Simulation summary

Compound, Functional, Remark, Result
Bi2O3 (010) [P2_1/c]/SnO2 (101) [P4_2/mnm] stack, r2SCAN+rVV10 with HSE06 band edges, -, VBO (Bi2O3 − SnO2) 1.71 eV
InP (110) [F-43m]/AlSb (110) [F-43m] stack, r2SCAN+rVV10, -, VBO (InP − AlSb) -0.71 eV
"F-43m GaP(110) on P-4m2 AlInP2(112) [zincblende (110)], fit 2", HSE06, not checked against measurements, VBO (GaP − AlInP2) 0.09 eV; CBO (GaP − AlInP2) 0.12 eV
ZnGa2O4 (111) [Fd-3m]/CuInO2 (01-12) [R-3m] stack, r2SCAN+rVV10 with HSE06 band edges, -, VBO (ZnGa2O4 − CuInO2) -2.20 eV; CBO (ZnGa2O4 − CuInO2) 0.53 eV
RuSi (110) [P2_13]/Rb2Se (110) [Fm-3m] stack, r2SCAN+rVV10 with HSE06 band edges, -, VBO (RuSi − Rb2Se) 2.12 eV; CBO (RuSi − Rb2Se) 0.18 eV
Fm-3m SrTe(100) on I-42d ZnSiAs2(110), r2SCAN+rVV10 with HSE06 band edges, -, VBO (SrTe − ZnSiAs2) -0.62 eV; CBO (SrTe − ZnSiAs2) -0.12 eV
I-42d AgInSe2(110) on I-42d CuGaTe2(110), r2SCAN+rVV10, not checked against measurements, VBO (AgInSe2 − CuGaTe2) -0.79 eV; CBO (AgInSe2 − CuGaTe2) -1.06 eV
InN (10-10) [P6_3mc]/Ge (111) [Fd-3m] stack, HSE06, this method missed its lab check, VBO (InN − Ge) -1.02 eV; CBO (InN − Ge) -1.05 eV
NiFe2O4 (101) [Imma] [spinel (111)]/4H SiC (10-10) stack, r2SCAN+rVV10 with HSE06 band edges, -, VBO (NiFe2O4 − SiC) -0.40 eV; CBO (NiFe2O4 − SiC) -1.02 eV
"I-42d CuGaSe2(101) on I-42d ZnSiAs2(101), fit 2", r2SCAN+rVV10, this method missed its lab check, VBO (CuGaSe2 − ZnSiAs2) -0.23 eV; CBO (CuGaSe2 − ZnSiAs2) -0.99 eV
P-3m1 ZrS2(0001) on R-3c AlF3(0001), r2SCAN+rVV10 with HSE06 band edges, -, VBO (ZrS2 − AlF3) 7.63 eV; CBO (ZrS2 − AlF3) -1.44 eV
AlInN2 (010) [Pmc2_1] [wurtzite (10-10)]/NaBiO3 (0001) [R-3] stack, r2SCAN+rVV10 with HSE06 band edges, -, VBO (AlInN2 − NaBiO3) 1.88 eV; CBO (AlInN2 − NaBiO3) 1.76 eV